Computed values

formula & symmetry & case & theory & remark & result \\
\hline
amorphous HfO2 on amorphous Al2O3 & - & O vacancy with added H (charge -1; 0.3 Å into the amorphous HfO2 from the interface; nearest its centre are H at 0.0 Å, Al at 1.6 Å and Hf at 2.0 Å) in a stack & PBEsol on HSE06 geometries & atoms' shifts narrowly missed their lab check; one small model of the interface; includes a wider rearrangement of the stack & defect-induced initial-state Al 2p CLS of a single atom at 3.5 Å from the centre of the defect -0.27 eV; defect-induced initial-state Al 2p CLS of a single atom at 3.7 Å from the centre of the defect -0.81 eV \\
cubic Ni3Si & Pm-3m, No. 221 & W interstitial migration & r²SCAN & not checked against measurements & 3D migration barrier 1.81 eV; transition-state solution energy of W, highest saddle, vs. elemental bulk W 6.94 eV \\